## the reaction CH3NC(CH3)(O)O* → CH3NC(CH3)O* + O* on Cu(111)
rev-vdW-DF2 results
d(C–O) at the transition state for the bond being cleaved: 1.64 angstrom
magnitude of the imaginary frequency at the transition state in the rigid-slab approximation: 283 cm⁻¹
net Bader charge of the adsorbate at the transition state: -1.42 e
zero-point energy correction to the forward activation energy: -0.02 eV

## the reaction CH2CH(CH2)O* → CH2CHCH2* + O* on Rh(100)
rev-vdW-DF2 results
d(C–O) at the transition state for the bond being cleaved: 1.99 angstrom
magnitude of the imaginary frequency at the transition state in the rigid-slab approximation: 437 cm⁻¹
net Bader charge of the adsorbate at the transition state: -0.67 e
zero-point energy correction to the forward activation energy: -0.07 eV

## the reaction CHOH* → CH* + OH* on Si-terminated HfSi(210) (axes b < c < a)
rev-vdW-DF2 results
d(C–O) at the transition state for the bond being cleaved: 1.85 angstrom
magnitude of the imaginary frequency at the transition state in the rigid-slab approximation: 394 cm⁻¹
net Bader charge of the adsorbate at the transition state: -1.40 e
zero-point energy correction to the forward activation energy: -0.06 eV

## HCOOH* dissociation into HCO* and OH* on Ru(0001) with 2.0 preadsorbed CH2CHCHCH2 per nm², slab cell with a surface area of 1.02 nm²
rev-vdW-DF2 results
d(C–O) at the transition state for the bond being cleaved: 1.94 angstrom
magnitude of the imaginary frequency at the transition state in the rigid-slab approximation: 275 cm⁻¹
net Bader charge of the adsorbate at the transition state: -0.82 e
zero-point energy correction to the forward activation energy: -0.04 eV

## HCOOH* → HCO* + OH* step on acac-precovered Ir(111) (1.9 acac nm⁻²), 1.61 nm² cell, acac: acetylacetonate
rev-vdW-DF2 results
d(C–O) at the transition state for the bond being cleaved: 1.95 angstrom
magnitude of the imaginary frequency at the transition state in the rigid-slab approximation: 247 cm⁻¹
net Bader charge of the adsorbate at the transition state: -0.60 e
zero-point energy correction to the forward activation energy: -0.03 eV